Simulation summary

Crystal; Space group; System; Method; Tunnelling percent of conductivity
Li3RhH4; Cmcm; 300 K; r²SCAN; 15